We ran DFT (r2SCAN) on ZnCaS₂ [Cmc2₁, orthorhombic] and found that its shear modulus G is 32 GPa and its elastic modulus (E) is 81 GPa.
We ran r²SCAN+rVV10 on GaNbTe3 [P4/nmm] and found that its mass per unit volume is 6.23 g cm⁻³, its ΔE vs. competing phases is 254 meV/atom, its cohesive energy Ec is 3.71 eV atom⁻¹ and its total density of states (TDOS) at EF is 0.38 per eV per atom.
We ran DFT (r2SCAN) on AgNaF₂ [R3̄m, rhombohedral] and found that its ion-clamped dielectric constant (r²SCAN) is 2.68.
When TiPdO₂ [P3̄m1, trigonal] is calculated with r²SCAN+U, the E_form is -2.15 eV atom⁻¹.
When NiY₂SrO₅ [P2₁2₁2₁, orthorhombic] is calculated with r²SCAN+U, the net magnetization is 0.00 μ_B/atom.
We ran DFT (r2SCAN) on NiBiO₂F [Cc, monoclinic] and found that its maximum on-site magnetic moment is 1.59 μB, its saturation magnetisation μ_0M_s is 0.00 T and its min(E_non-FM) − EFM is -82 meV per magnetic atom.
When BeGe2P2 [F222] is calculated with r²SCAN+rVV10, the net magnetization is 0.00 μ_B/atom.
We ran r²SCAN+U on Cu2Mn(PO4)2 [P1] and found that its E_form is -1.98 eV atom⁻¹.